Calculated properties

the GaP0.625As0.375–GaAs heterointerface, strained to GaAs (110) was studied in HSE06 with spin–orbit coupling, where its conduction-band offset (GaAs minus GaP0.625As0.375) equals -0.189 eV, its valence-band offset (GaP0.625As0.375 minus GaAs) equals -0.197 eV, its theoretical bandgap of GaP0.625As0.375 equals 1.69 eV and its theoretical bandgap of GaAs equals 1.30 eV.
Within r²SCAN+rVV10 with HSE06 band edges, the 2D heterostructure YOI/PdS2 (remark: this method failed a lab check: barrier for holes) is found to have a valence-band offset (PdS2 minus YOI) of 0.683 eV.
a cubic SmRh(110)/rhombohedral TlBiTe2(10-14) stack was studied in r²SCAN+rVV10, where its shortest interfacial contact distance equals 2.61 Å and its interfacial dipole equals -0.862 eV.
the orthorhombic BeO2H2(001)/cubic RuSi(110) heterojunction was studied in r²SCAN+rVV10 with HSE06 band edges, where its valence-band offset (BeO2H2 minus RuSi) equals -4.39 eV and its conduction-band offset (BeO2H2 minus RuSi) equals 2.51 eV.
a cubic NbIr3(100)/cubic Cu3VSe4(100) stack was studied in r²SCAN+rVV10, where its shortest interfacial contact distance equals 2.44 Å and its interfacial dipole equals 0.276 eV.
Pt in Ni at 600 K was studied in DFT-r2SCAN, where its free energy change per solute atom on segregation from the bulk to grain boundaries equals -0.338 eV, its E_seg at the most stable site equals -0.669 eV and its misfit volume ΔV equals 5.93 Å³.
a hexagonal LaCu2(0001)/cubic Sc3InN(100) stack was studied in r²SCAN+rVV10, where its work of separation equals 2.72 J m⁻², its shortest interfacial contact distance equals 2.05 Å and its contact potential equals 0.974 eV.
Within r²SCAN+rVV10, a cubic AgCl(110)/rhombohedral B6P(01-12) stack is found to have a work of separation of 1.61 J m⁻², a shortest interfacial contact distance of 1.83 Å and an interfacial dipole of 0.0432 eV.
a hexagonal MoC(10-10)/cubic ZnGa2O4(110) stack was studied in r²SCAN+rVV10, where its shortest interfacial contact distance equals 1.41 Å and its interfacial dipole equals 0.323 eV.
AsPd6 (space group P4/mmm, No. 123) was studied in DFT-r2SCAN, where its theoretical density equals 10.82 g/cm^3, its ΔE vs. competing phases equals 9 meV per atom, its cohesive energy E_c equals 4.14 eV/atom and its density of states at the Fermi level equals 0.57 per eV per atom.
Ba3Lu4O9 (space group R32, No. 155) was studied in DFT-r2SCAN, where its lattice mismatch strain on Si(111) (best symmetry-preserving match) equals 11.1 %, its area of the smallest cell lattice-matched to silicon (111) to within 2% equals 90 Å², its ε_misfit for the best simple lattice match to Si(111) without symmetry breaking equals 11.1 % and its misfit strain for the best simple lattice match to Si(111) equals 11.1 %.
Within r²SCAN+rVV10, monolayer SnO on ZrSiSe is found to have an unrelaxed work of adhesion of 0.420 J m⁻², a vertical distance between the monolayer and the surface of 3.10 Å, a contact work function of 4.91 eV and a ΔE_vac on adding the sheet of -0.464 eV.
Within r²SCAN+rVV10, Fm-3m Ag(110) on P42/nmc Nb4O5(100) is found to have a work of separation of 1.86 J m⁻², a shortest interfacial contact distance of 2.62 Å and a contact potential of -0.0334 eV.
a cubic Al(100) contact to cubic K2Pt(111) was studied in r²SCAN+rVV10 with HSE06 band edges (remark: this method failed a lab check: a barrier's change between two metals on one substrate), where its electron barrier height equals 1.59 eV and its hole barrier height equals 0.239 eV.
a tetragonal CuGaSe2(110)/SiC(110) (F-43m) stack was studied in r²SCAN+rVV10, where its work of separation equals 1.56 J m⁻², its shortest interfacial contact distance equals 1.96 Å and its interfacial dipole equals -0.447 eV.
Within r²SCAN+rVV10, a cubic BP(110)/cubic TaRuSb(110) stack is found to have a work of separation of 2.75 J m⁻², a shortest interfacial contact distance of 2.28 Å and an interfacial dipole of 1.17 eV.